First-principles data

formula, case, theory, remark, result
the reaction cyclo[CH2CH2CH2CH2CH]* → cyclo[CH2CH2CH2CHCH]* + H* on Al/Ir-terminated IrAl(110), -, rev-vdW-DF2, not checked against measurements, "energy change of the surface reaction, each species adsorbed on its own -0.78 eV"
surface step BH3* + Cl* → BH2* + HCl* on an Mo(110) slab carrying 8.9 preadsorbed Cl atoms per nm², 1.12 nm² of surface per periodic cell, optB88-vdW//rev-vdW-DF2, "not checked against measurements; the layer rearranges into a higher form than its reference, and a lower one may exist", "energy change of the surface reaction, each species adsorbed on its own 0.30 eV"
"decomposition RhCl2* → RhCl* + Cl* over MnP-structured RhSi (011), Si termination, axes b < a < c", -, r2SCAN+rVV10//rev-vdW-DF2, this method puts whole depositions too far uphill, "energy change of the surface reaction, each species adsorbed on its own -0.45 eV"
elementary step IrF6* + Si* → IrF5* + SiF* on Ir(211), -, r2SCAN+rVV10//rev-vdW-DF2, this method puts whole depositions too far uphill, "energy change of the surface reaction, each species adsorbed on its own -3.13 eV"
reaction TaH2(Cp)* → TaH2* + (Cp)* on Si-terminated TaSi2(10-12), -, r2SCAN+rVV10//rev-vdW-DF2, this method puts whole depositions too far uphill; the surface itself rearranges, "energy change of the surface reaction, each species adsorbed on its own 2.05 eV"
amorphous HfO2 with 6.7 OH/nm², "reaction Hf(NMe2)4 → HfC8H24N4(H)* (in which the surface's O-H bond parts, with what it took from the surface in brackets; Hf(NMe2)4 = tetrakis(dimethylamido)hafnium) at a full inhibitor layer of methanesulfonic acid (bound by MeSO3H + OH* → CH3SO3* + H2O; 4.2 per nm²), less one molecule per cell,, cell footprint 1.19 nm²", HSE06-D3(BJ)//r2SCAN+rVV10, not checked against measurements; one patch of a glass that a learned potential made; the reference layer relaxed to a lower form, adsorbed-product state energy with respect to the isolated reactants -1.22 eV
AlN glass, "reaction Al-N + HF → Al-F + H-N of one molecule with one Al-N bond, one scissile bond of 2.04 Å picked for a low-energy TS, attacked Al centre bearing 4 N, departing N bearing 4 Al at 87°, 114° and 116° to the scissile bond", r2SCAN on r2SCAN+rVV10 geometries, the same calculation in r2SCAN+rVV10 missed its lab check on reaction energies; a learned potential made the glass; the search is unsure in glasses with a metal; the molecule falls apart with no barrier, "net reaction energy E_rxn (reference: molecule in vacuum and empty glass matrix, negative values favorable) -1.66 eV"
breakdown of CCHCH2CCCHCHC already adsorbed on rhodium (211) into CCH2CHC* and CCHCHC*, -, optB88-vdW//rev-vdW-DF2, not checked against measurements, "energy change of the surface reaction, each species adsorbed on its own 0.00 eV"
amorphous SiOₓ with x = 1.75 (modelled as Si40O70), "reaction Si-Si + HF → Si-F + H-Si of one molecule with one Si-Si bond, at one 2.37 Å bond picked for a low transition state, with the attacked Si bonded to 3 O and 1 Si, and the leaving Si to 3 O and 1 Si at angles of 107°, 110° and 112° to the bond", rev-vdW-DF2 on r2SCAN+rVV10 geometries, the same calculation in r2SCAN+rVV10 missed its lab check on reaction energies; the glass is a bond-switching model, "net reaction energy E_rxn (reference: molecule in vacuum and empty glass matrix, negative values favorable) -1.32 eV"
"H transfer to the surface, SiH3OC(CH3)(CHC(CH3)(O))* → SiH2OC(CH3)(CHC(CH3)(O))* + H*, on Si-terminated CoSi2(111)", -, rev-vdW-DF2, "not checked against measurements; a lower, chelated state may have been missed", "energy change of the surface reaction, each species adsorbed on its own -1.15 eV"
reaction of adsorbed Al(CH3)3 with adsorbed TiI4 to give adsorbed Al(CH3)3I and adsorbed TiI3 on Al-terminated γ-TiAl(110), -, r2SCAN+rVV10//rev-vdW-DF2, "this method puts whole depositions too far uphill; the energy of spin polarization is rev-vdW-DF2's; an adsorbed state has a lower form, perhaps behind a barrier; the slab's lower magnetic state isn't used", "energy change of the surface reaction, each species adsorbed on its own -1.13 eV"
reaction Al(N(CH3)2)(C2H5)2* → Al(N(CH3)2)(C2H5)* + C2H5* on Al-terminated Al3Ta(110), -, rev-vdW-DF2, this method puts whole depositions too far uphill, "energy change of the surface reaction, each species adsorbed on its own 0.07 eV"